Simulation summary

Q: What does HSE06, as a correction to r2SCAN give for the (001) surface of Sr2HfGeO6 in I4/m (remark: from the mean of two faces 2.0 eV apart; about 1.9 eV more on a face of like energy)?
A: The electron affinity by HSE06 is -0.58 eV and the ionisation energy by HSE06 is 5.82 eV.

Q: What does HSE06, as a correction to r2SCAN give for the (010) facet of ScGaO$_{3}$ in Pna2$_{1}$ (remark: a learned potential puts a cut that couldn't be used 0.30 J/m² lower)?
A: The electron affinity by HSE06 is 3.37 eV and the ionisation energy by HSE06 is 8.74 eV.

Task: estimate the HSE06, as a correction to r2SCAN result for the (10-10) surface of LuBi3O6 in R-3 (remark: a learned potential puts a cut that couldn't be used 0.12 J/m² lower).
Answer: electron affinity by HSE06 1.88 eV and ionisation energy by HSE06 at the most stable face 5.49 eV